tetragonal Pb2ZrHfO6 (space group I4mm, No. 107) by PBE (remark: doubtful: it includes the strain energy of another functional's geometry) → E_f -2.47 eV atom⁻¹
Zn2GaAl3O8 (space group Cm) by LDA (remark: doubtful: it includes the strain energy of another functional's geometry) → E_f -2.55 eV atom⁻¹